{"formula": "polar orthorhombic (Pca21) Hf0.5Zr0.5O2 with Ba on 3.12% of the cation sites and W on 3.12% of the cation sites", "case": "stress-free, one quasi-random Hf15Zr15BaWO64 cell, uniform polarization reversal through the tetragonal structure", "xc": "r2SCAN", "remark": "not checked against measurements; the tetragonal structure is no minimum here, so the path may pass by others", "transition-state energy for polarization switching, relative to the initial polar state [meV per formula unit]": 42.6, "relative energy of the reversed state (initial state = 0, dopants not redistributed) [meV per formula unit]": -9.8, "ferroelectric polarization P_s along c, half of the total reversal 2P_s [μC/cm2]": 49.0}
{"formula": "wurtzite AlN with Ca on 16.7% of the cation sites and Hf on 16.7% of the cation sites", "case": "(0001) film at +3% biaxial strain, one quasi-random Al32Ca8Hf8N48 cell, uniform polarization reversal through the layered hexagonal structure", "xc": "PBEsol", "remark": "the same calculation in r2SCAN+rVV10 missed its lab check; real films switch at far lower fields", "intrinsic coercive field for forward switching, from the steepest slope of the energy path [MV/cm]": 13.8, "intrinsic coercive field from max. dE/dP along the path, backward switching [MV/cm]": 13.7}
{"formula": "the aqueous cleavage of the In-P bond of In(OH)2(H2O)-PH2 (a cluster model of InP) by HF", "case": "6 further explicit waters, etchant at 1 mol/L, a path on which the metal first binds the new group", "xc": "PBE0-D3(BJ)/SMD//B3LYP-D4", "remark": "this method missed its lab check; includes the metal's uptake of water; the metal may hold too few waters", "G_rel of the reactant complex (RC) at 25 °C, with the infinitely separated reactants set to zero [kJ mol⁻¹]": -35.7, "G(TS1) − G(separated reactants) for H transfer at 25 °C [kJ mol⁻¹]": 33.7, "free energy of the first intermediate with respect to the isolated reactants, bond intact and no new non-aqua group on the metal, 25 °C [kJ mol⁻¹]": 10.7, "G(TS2) − G(separated reactants), In–F forming, In–O breaking, 25 °C [kJ mol⁻¹]": 39.5, "Gibbs free energy of the second intermediate (bond intact, new non-water ligand on the metal) relative to the separated reactants at 25 °C [kJ mol⁻¹]": -2.3, "Gibbs energy ΔG of the post-reactive complex relative to the reactants at infinite separation (25 °C) [kJ mol⁻¹]": 0.9}
{"formula": "second intermediate in the aqueous cleavage of the Si-Ge bond of Si(GeH3)2(OH)-GeH3 (a cluster model of SiGe) by F⁻ with NH4⁺", "case": "3 further explicit waters, etchant at 1 mol/L, its parts already together, associative path; at this point: with the bond broken and a new group on the center", "xc": "B3LYP-D4/C-PCM", "Si–Ge(leaving group) distance [Å]": 4.333, "new-bond length d(Si–F) [Å]": 1.643, "angle θ between the newly formed bond and the bond to the leaving group (LG) [deg]": 96}
{"formula": "reaction Mo(PhEt)2* → Mo(cyclo[C(CHCH3)CHCHCHCHCH])(PhEt)* + H* on Mo(321) precovered with 5.4 CO per nm²", "case": "1.67 nm² cell, PhEt: ethylbenzene", "xc": "optB88-vdW//rev-vdW-DF2", "remark": "the same calculation in rev-vdW-DF2 missed its lab check on clean surfaces' barriers; the barrier may be too low, as DFT didn't follow the whole path", "apparent activation barrier, referenced to the gas-phase reactant [eV]": -3.50, "E_TS(covered) − E_TS(clean), both relative to the gas phase [eV]": 1.52}
{"formula": "Ge(100)-(2×1), with one Br on each dimer atom", "case": "etch step (*Ge)2(*GeBr)GeBr + MeOH(g) → (*Ge)2(*GeBr)Ge(OCH3) + HBr(g) (MeOH replacing Br), 1.28 nm² cell", "xc": "transition-state theory on HSE06-D3(BJ)//r²SCAN+rVV10", "remark": "r2SCAN+rVV10 missed its lab check on barriers; the saddle may be that of another motion", "decadic logarithm of the barrier-crossing frequency per vacant site in s⁻¹ from the gas at 1 Torr and 25 °C": -13.2, "decadic logarithm of the barrier-crossing frequency per vacant site in s⁻¹ from the gas at 1 Torr and 250 °C": -7.2, "decadic logarithm of the barrier-crossing frequency per vacant site in s⁻¹ from the gas at 1 Torr and 600 °C": -3.8, "log10(k/s⁻¹) for barrier crossing from the adsorbed state at 25 °C": -6.9, "log10(k/s⁻¹) for barrier crossing from the adsorbed state at 250 °C": 0.2}
{"formula": "H-capped 4H-SiC(000-1) with 6.1 H per nm² swapped for I (one H on every top C before exchange)", "case": "0.98 nm² surface cell", "xc": "r²SCAN+rVV10", "remark": "on the hexagonally stacked one of this polytype's two terraces", "mean QTAIM (Bader) atomic charge in the starting surface, surface C subsequently bonded to 1 added I [e]": -2.19, "mean net atomic charge (Bader) after modification, surface C with 1 added I neighbors [e]": -2.24, "starting mean length of the surviving C–Si back bonds at surface C to which 1 added I will be bonded [Å]": 1.873, "avg. C-Si back bond length, modified surface, intact bonds, surface C with 1 added I [Å]": 1.883}
{"formula": "amorphous oxide with a metal composition of In:Ga:Zn = 1:1:2", "case": "In atom (bonded to 4 O at 2.03 to 2.21 Å), pristine structure from quench run 8", "xc": "r2SCAN", "remark": "such values missed their lab check, which had only other elements; a learned potential made the glass", "¹¹⁵In C_Q [MHz]": -374, "quadrupolar asymmetry": 0.49}